DFT results

| crystal | symmetry | case | method | remark | result |
|---|---|---|---|---|---|
| (010)-oriented NiPdGeSi surface | Pmn21 | 5.7 Å film | DFT (PBE) | - | average DOS within approximately ±0.2 eV of the Fermi level 0.561 states/eV per atom |
| Mn2NiAuSb2 | R3m | (11-20) surface, 8.6 Å film | DFT (PBEsol) | - | average DOS within approximately ±0.2 eV of the Fermi level 0.435 states/eV per atom; spin polarization near the Fermi level 11.25 % |
| (0001)-oriented MnNb2 surface | P-3m1 | 14.2 Å film | DFT (PBEsol) | doubtful | average DOS within approximately ±0.2 eV of the Fermi level 0.937 states/eV per atom |
| VTa2C3 | Immm | - | DFT (PBEsol) | - | average DOS within approximately ±0.2 eV of the Fermi level 0.426 states/eV per atom; Voigt–Reuss–Hill shear modulus 215.7 GPa; E_VRH 531.4 GPa |
| LiAg2 | P2/m | (001) surface, 13.5 Å film | DFT (r2SCAN) | - | average DOS within approximately ±0.2 eV of the Fermi level 0.293 states/eV per atom |
| (111)-oriented Sn2Au surface | Fm-3m | 15.4 Å film | WC | doubtful | average DOS within approximately ±0.2 eV of the Fermi level 0.549 states/eV per atom |
| PdAu3 | - | (111) film, about 9 Å thick | DFT-LDA | doubtful | average DOS within approximately ±0.2 eV of the Fermi level 0.404 states/eV per atom |
| γ-CuTi | P4/nmm | - | DFT (PBE) | - | average DOS within approximately ±0.2 eV of the Fermi level 0.623 states/eV per atom; mean Fermi velocity ⟨v_F⟩ 3.785 10⁵ m/s |
| W2Nb | I4/mmm | - | DFT (PBE) | - | average DOS within approximately ±0.2 eV of the Fermi level 0.406 states/eV per atom; mean Fermi velocity ⟨v_F⟩ 7.871 10⁵ m/s |
| NiSi2 | Fm-3m | (111) surface, 12.4 Å film | vdW-DF-cx | - | average DOS within approximately ±0.2 eV of the Fermi level 0.329 states/eV per atom |
| (010)-oriented TiSi surface | Cmmm | 18.8 Å film | DFT (PBE) | - | average DOS within approximately ±0.2 eV of the Fermi level 0.671 states/eV per atom |
| PdRh | P4/mmm | - | DFT (PBE) | - | average DOS within approximately ±0.2 eV of the Fermi level 1.759 states/eV per atom; mean Fermi velocity ⟨v_F⟩ 3.552 10⁵ m/s |
| (0001)-oriented IrMn3 surface | P63/mmc | 4.0 Å film | DFT (PBE) | doubtful | average DOS within approximately ±0.2 eV of the Fermi level 1.216 states/eV per atom |
| (100)-oriented V2Nb2CN3 surface | Imm2 | 5.7 Å film | DFT (PBEsol) | - | average DOS within approximately ±0.2 eV of the Fermi level 0.722 states/eV per atom |
| Co3Fe2 | I4/mmm | - | PW91 | - | average DOS within approximately ±0.2 eV of the Fermi level 0.671 states/eV per atom; spin polarization near the Fermi level -57.60 %; largest atomic spin magnetic moment 2.795 Bohr magnetons |
| (10-10)-oriented SiC surface | P63/mmc | 12.4 Å film | r2SCAN+rVV10 | - | average DOS within approximately ±0.2 eV of the Fermi level 0.323 states/eV per atom |